DFT results

r2SCAN+rVV10 predicts that an S atom (bonded to C, and to Ti of the surface) of intact adsorbed COS on bare (100) face of TiN (surface coverage 0.86 nm⁻²) has a d_S-C of 1.72 angstrom, a r(S_ads–Ti_surf) of 2.60 angstrom and a vertical position with respect to the top non-H surface atom prior to adsorption of 2.4 angstrom.